| Compound | Space group | Case | Theory | Remark | Substitution energy [eV] |
|---|---|---|---|---|---|
| LaAuS2 | Pbcm | Cl substituting for S (5-fold site), 1 in 16 | TM | doubtful: it includes the strain energy of another functional's geometry | 0.3 |